Computed values

Calculations on zinc-blende Sn0.5Ge0.5 (P = 4 GPa) with PET-OMat-S (machine-learned potential) yield an enthalpy relative to the I-4m2 structure of 15.56 meV/atom.